Calculated properties

Calculations on TaIBr$_{3}$ [Immm] with r2SCAN+rVV10 shifted to the HSE06 gap yield a RI at 589 nm (along a) of 2.78, a refractive index along the b axis at 589 nm of 2.76 and a n (E ∥ c, λ = 589 nm) of 2.41. With DFT-r2SCAN, we obtain for Pd12SnSb3 [P4/mmm] a Pd 4d partial density of states at the Fermi level per eV per Pd atom of 0.47, a Sn 5s partial density of states at the Fermi level per eV per Sn atom of 0.048, a Sn 5p partial density of states at the Fermi level per eV per Sn atom of 0.37, a Sb 5s partial density of states at the Fermi level per eV per Sb atom of 0.049 and a Sb 5p partial density of states at the Fermi level per eV per Sb atom of 0.92.